First-principles data

formula & symmetry & theory & remark & highest phonon wavenumber at q = 0 (without LO–TO splitting) [1/cm] \\
\hline
Cd2AsCl & R3m & DFT-r2SCAN & without LO-TO splitting & 211 \\